Simulation summary

trigonal gold aluminum sulfide (AuAlS$_2$) (P3m1) by HSE06 hybrid DFT => volume 18 Å³ per atom
Au3InSb2 (I4/mmm) by r2SCAN meta-GGA => volume 23 Å³ per atom